Calculated properties

At the rVV10 level, tetragonal Mg₂InGa (P4/mmm, tetragonal) shows a D(E) averaged from about 0.4 eV below to about 0.4 eV above EF of 0.391 states/eV per atom. According to r²SCAN+rVV10, a (110)-oriented surface of tetragonal CaY₂Ru (P4/mmm, tetragonal) (9.6 Å thick) has a specific surface energy of 1.10 J m⁻². At the GGA-PBEsol level, rock-salt ErS (remark: not the ground state) shows a D(E) averaged from about 0.4 eV below to about 0.4 eV above EF of 3.046 states/eV per atom, a spin polarization near the Fermi level of -93.32 % and a largest single-site spin moment (m_max) of 2.336 μ_B. According to HSE, perovskite LuGaO₃ has a computed energy band gap of 5.71 eV. According to PET-OMAD-S (machine-learned potential), orthorhombic Y₂GaSi₂ (Immm, orthorhombic) has an incompressibility of 81 GPa. According to HSE, triclinic Zn₃CdHg₂S₆ (P1, triclinic) has an average distance between Zn and its 4 nearest neighbours of 2.360 Å. According to SG4, a neutral vacant vanadium site (Va_V) (6-fold site) in rhombohedral V₁₁W₂ (R3̄m, rhombohedral) (52 atoms per supercell) has a D(E) averaged from about 0.4 eV below to about 0.4 eV above EF of 1.073 states/eV per atom. According to HSE, tetragonal Ca₂Ag₂SeTeF₂ (P4mm, tetragonal) has a lattice parameter a of 4.098 Å, a lattice constant c of 9.429 Å, a density of 5.669 g/cm³, an average nearest-neighbour interatomic distance of 2.599 Å and an average distance between Ca and its 4 nearest neighbours of 2.398 Å. According to HSEsol, a 2D sheet of trigonal MgMn₂O₈ (P3̄m1, trigonal) (2-layer-thick film) has a computed minimum direct band gap of 2.915 eV and an orientationally averaged effective hole mass (harmonic average) of 1.907 m0. At the GGA-PBEsol level, a neutral vacant Ga site (VGa) (site 2 of 2) in monoclinic HgGa₂S₂Se₂ (C2, monoclinic) (35 atoms per supercell) shows a M_tot per cell of 1 μ_B and a largest single-site spin moment (m_max) of 0.294 μ_B. At the MS-B86bl level, a (112̄0)-oriented surface of rhombohedral SrPuO₄ (R3̄m, rhombohedral) (7.8 Å thick) (remark: doubtful) shows a vacuum work function of 3.65 eV. According to r²SCAN+rVV10, rhombohedral Mg₂Cd₃Se₃Te₂ (R3m, rhombohedral) has a formation energy of -0.88 eV atom⁻¹.